| compound | case | theory | remark | result |
|---|---|---|---|---|
| bare CoSi2(111), ending in a Si-Co-Si trilayer | ordered monolayer of the phosphonic acid C6H7O3P (R-PO(OH)2 → RPO3H* + ½ H2, R = phenyl), 3.28 molecules per nm², 2 per cell | BEEF-vdW on rev-vdW-DF2 geometries | not checked against measurements; a proton has passed between the heads, so the equation gives their average form | reaction energy per molecule relative to the uncoated surface and gas-phase molecules (negative = favorable) -1.91 eV |
| adsorbate-free rutile-type TiO$_{2}$(110) | ordered monolayer of the amine C10H6F17N (R-NH2 → RNH2*, R = 1H,1H,2H,2H-perfluorodecyl), 2.61 molecules per nm², 1 per cell | r2SCAN+rVV10 on rev-vdW-DF2 geometries | not checked against measurements; sensitive to the slab's thickness | reaction energy per molecule relative to the uncoated surface and gas-phase molecules (negative = favorable) -2.32 eV |
| hydroxylated α-Al2O3(0001), with 15.3 bridging OH per nm² | ordered monolayer of the aminosilane C15H33NSi (O-H* + R-SiMe2(NMe2) → O-SiMe2R* + HNMe2, R = undec-10-enyl), 2.04 molecules per nm², 2 per cell | rev-vdW-DF2 | not checked against measurements | reaction energy per molecule relative to the uncoated surface and gas-phase molecules (negative = favorable) -1.00 eV; SAM formation energy per area vs the unfunctionalized surface and gas-phase precursor (favorable when negative) -2.0 eV/nm² |
| adsorbate-free Al(111) surface | ordered monolayer of the phosphonic acid C12H11O3P (R-PO(OH)2 → RPO3H* + ½ H2, R = biphenyl-4-yl), 4.15 molecules per nm², 2 per cell | rev-vdW-DF2 | not checked against measurements; a thicker slab binds a little more weakly; a proton has passed between the heads, so the equation gives their average form | reaction energy per molecule relative to the uncoated surface and gas-phase molecules (negative = favorable) -3.08 eV; SAM formation energy per area vs the unfunctionalized surface and gas-phase precursor (favorable when negative) -12.8 eV/nm² |
| adsorbate-free Ir(111) surface | ordered monolayer of the phosphonic acid C18H39O3P (R-PO(OH)2 → RPO3* + H2, R = octadecyl), 4.49 molecules per nm², 2 per cell | r2SCAN+rVV10 on rev-vdW-DF2 geometries | not checked against measurements; a thicker slab probably binds a little more strongly | reaction energy per molecule relative to the uncoated surface and gas-phase molecules (negative = favorable) -2.67 eV |
| uncoated beta-Ga$_{2}$O$_{3}$(010) | ordered monolayer of the sulfonic acid C8H18O3S (R-SO3H → RSO3* + H*, R = octyl, H* on a surface anion), 2.91 molecules per nm², 2 per cell | BEEF-vdW on rev-vdW-DF2 geometries | not checked against measurements; the uncoated surface has a lower, rebuilt form | reaction energy per molecule relative to the uncoated surface and gas-phase molecules (negative = favorable) -3.05 eV |
| adsorbate-free Ta(110) surface | ordered monolayer of the phosphonic acid C11H25O3P (R-PO(OH)2 → RPO3H* + ½ H2, R = undecyl), 3.72 molecules per nm², 2 per cell | optB88-vdW on rev-vdW-DF2 geometries | not checked against measurements | reaction energy per molecule relative to the uncoated surface and gas-phase molecules (negative = favorable) -4.43 eV |
| adsorbate-free Au(111) surface | ordered monolayer of the amine C18H39N (R-NH2 → RNH2*, R = octadecyl), 4.58 molecules per nm², 1 per cell | r2SCAN+rVV10 on rev-vdW-DF2 geometries | not checked against measurements; without the herringbone reconstruction | reaction energy per molecule relative to the uncoated surface and gas-phase molecules (negative = favorable) -2.01 eV; φ (uncoated substrate) 5.25 eV |
| adsorbate-free Ni(111) surface | ordered monolayer of the phosphonic acid C8H19O3P (R-PO(OH)2 → RPO3H* + ½ H2, R = octyl), 3.85 molecules per nm², 1 per cell | r2SCAN+rVV10 on rev-vdW-DF2 geometries | not checked against measurements | reaction energy per molecule relative to the uncoated surface and gas-phase molecules (negative = favorable) -2.38 eV; φ (uncoated substrate) 5.00 eV |
| adsorbate-free W(110) surface | ordered monolayer of the carboxylic acid C7HF5O2 (R-COOH → RCOO* + ½ H2, R = pentafluorophenyl), 2.83 molecules per nm², 1 per cell | r2SCAN+rVV10 on rev-vdW-DF2 geometries | not checked against measurements; a carboxylate has bent over, and binds through its carbon too | reaction energy per molecule relative to the uncoated surface and gas-phase molecules (negative = favorable) -2.75 eV |
| adsorbate-free rutile-type SnO$_{2}$(110) | ordered monolayer of the amine C8H19N (R-NH2 → RNH2*, R = octyl), 3.11 molecules per nm², 2 per cell | optB88-vdW on rev-vdW-DF2 geometries | not checked against measurements; sensitive to the slab's thickness | reaction energy per molecule relative to the uncoated surface and gas-phase molecules (negative = favorable) -2.68 eV |
| bare tetragonal SrTiO3(001), TiO2-ended | ordered monolayer of the phosphonic acid C12H27O3P (R-PO(OH)2 → RPO3H* + H*, R = dodecyl, H* on a surface anion), 3.3 molecules per nm², 1 per cell | r2SCAN+rVV10 on rev-vdW-DF2 geometries | not checked against measurements | reaction energy per molecule relative to the uncoated surface and gas-phase molecules (negative = favorable) -4.39 eV |
| bare Mo(110) | ordered monolayer of the phosphonic acid C7H9O3P (R-PO(OH)2 → RPO3H* + ½ H2, R = benzyl), 4.77 molecules per nm², 2 per cell | r2SCAN+rVV10 on rev-vdW-DF2 geometries | not checked against measurements | reaction energy per molecule relative to the uncoated surface and gas-phase molecules (negative = favorable) -3.23 eV; φ (uncoated substrate) 4.76 eV |
| bare (001)-oriented monoclinic HfO$_{2}$ surface | ordered monolayer of the thiol C6H5F9S (R-SH → RS* + H*, R = 1H,1H,2H,2H-perfluorohexyl, H* on a surface anion), 3.79 molecules per nm², 1 per cell | optB88-vdW on rev-vdW-DF2 geometries | not checked against measurements; the surface may rebuild to a lower form | reaction energy per molecule relative to the uncoated surface and gas-phase molecules (negative = favorable) -2.24 eV |
| clean wz-ZnO(10$\bar{1}$0) surface | ordered monolayer of the amine C6H7N (R-NH2 → RNH2*, R = phenyl), 3.98 molecules per nm², 2 per cell | rev-vdW-DF2 | not checked against measurements | reaction energy per molecule relative to the uncoated surface and gas-phase molecules (negative = favorable) -1.57 eV; SAM formation energy per area vs the unfunctionalized surface and gas-phase precursor (favorable when negative) -6.2 eV/nm² |